DFT results

Within GGA-PBEsol, the B27 titanium monosilicide (100) surface (thickness t = 16.1 Å) is found to have a mean density of states in a window of roughly ±0.2 eV centred on E_F of 0.504 states/eV per atom.
A (110) thin film of EuO (europium monoxide) (ca. 9 Å thick, outermost europium exchanged for yttrium) was studied in r²SCAN (remark: doubtful), where its mean density of states in a window of roughly ±0.2 eV centred on E_F equals 0.577 states/eV per atom and its spin polarization around the Fermi energy equals 76.23 %.
The (10-10) facet of HfN (hafnium nitride) (P6_3/mmc, No. 194) (thickness t = 13.6 Å) was studied in GGA-PBE, where its mean density of states in a window of roughly ±0.2 eV centred on E_F equals 0.336 states/eV per atom.
Within GGA-PBE, CoPd (C2/m, No. 12) is found to have a mean density of states in a window of roughly ±0.2 eV centred on E_F of 1.176 states/eV per atom, an average electron speed at the Fermi level of 2.657 10⁵ m/s, a spin polarization around the Fermi energy of -78.05 % and a largest single-site spin moment (m_max) of 1.968 Bohr magnetons. Experiment gives CoPd (phase not stated) an ordered moment of 1.97 μB (for Co, neutron diffraction).
the ZrTi2N3 (010) surface (Immm, No. 71) (thickness t = 6.6 Å) was studied in GGA-PBE, where its mean density of states in a window of roughly ±0.2 eV centred on E_F equals 0.382 states/eV per atom.
L10 MnGa (P4/mmm) was studied in DFT-LDA, where its mean density of states in a window of roughly ±0.2 eV centred on E_F equals 0.468 states/eV per atom, its average electron speed at the Fermi level equals 5.158 10⁵ m/s, its spin polarization around the Fermi energy equals -29.23 % and its largest single-site spin moment (m_max) equals 2.661 Bohr magnetons.
Within GGA-PBE, the (010) facet of Ag3O4 (silver(II,III) oxide) (P2_1/c, No. 14) (thickness t = 4.6 Å) is found to have a mean density of states in a window of roughly ±0.2 eV centred on E_F of 0.999 states/eV per atom.
The (001) surface of TiGeSi (C2/c) (10.9 Å film) was studied in DFT-LDA, where its mean density of states in a window of roughly ±0.2 eV centred on E_F equals 0.700 states/eV per atom.